Crystal; Symmetry; Theory; Result
C₁₆H₂₂Br₂N₂; P1̄; HSE06; computed band-gap energy 3.44 eV
La₂ScPd₃Ge₄; P4̄m2; r2SCAN; bulk modulus K 104 GPa
Ca₂PdSi; P2₁/m; r2SCAN; "plasma energy ħω_p 2.34 eV; root mean square (RMS) electron velocity on the Fermi surface 4.38 ×10⁵ m/s; ρλ 43.4 ×10⁻¹⁶ Ω m²; ω_p,min 0.99 eV; max. plasma freq. 3.70 eV; ρ_0λ along the best axis 18.9 ×10⁻¹⁶ Ω m²"
ordered Zr₀.₅Ti₀.₅Co; P4/mmm; r2SCAN; "zirconium 4d density of states at the Fermi energy per eV per zirconium atom 0.78; titanium 3d density of states at the Fermi energy per eV per titanium atom 0.67; cobalt 3d density of states at the Fermi energy per eV per cobalt atom 0.21"
CaCu₄Si₂; Cmmm; r2SCAN; "shortest Cu–Si bond length 2.34 angstrom; shortest Ca–Si bond length 3.11 angstrom"
Na₂Zn(SeO₄)₂·2H₂O; P1̄; r2SCAN; "elastic tensor component C11 99.5 GPa; elastic tensor component C12 34.2 GPa; elastic tensor component C13 26.2 GPa; elastic tensor component C22 84.6 GPa; elastic tensor component C23 30.2 GPa; elastic tensor component C33 83.6 GPa"
AgCuHgSnSe4; I-4; r2SCAN+rVV10; "average QTAIM charge of Ag 0.31 e; average QTAIM charge of Cu 0.44 e; average QTAIM charge of Hg 0.41 e; average QTAIM charge of Sn 1.23 e; average QTAIM charge of Se -0.60 e"
BaMnP; P4/nmm; r2SCAN+rVV10; "elastic tensor component C11 91.3 GPa; elastic tensor component C12 9.7 GPa; elastic tensor component C13 16.2 GPa; elastic tensor component C33 45.1 GPa; elastic tensor component C44 11.2 GPa; elastic tensor component C66 30.8 GPa"